| formula | space group | method | remark | mean distance from the Ge site to its 4 nearest neighbours [Å] |
|---|---|---|---|---|
| GeCdZn2O4 | Pm | PBEsol | - | 2.185 |
| Cd2GeSiN4 | Pc | PBE | - | 1.873 |
| GeO2 (germania) | C2/c | PBE | - | 1.759 |
| GeSiO4 | P63 | PBE | doubtful | 1.746 |
| WGe3O8 | C2 | PBEsol | - | 1.770 |